r2SCAN predicts that α-F4PbSn (P4/nmm) (remark: doubtful: it includes the strain energy of another functional's geometry) has an E − E(C2221, form 1) of -28.10 meV/atom.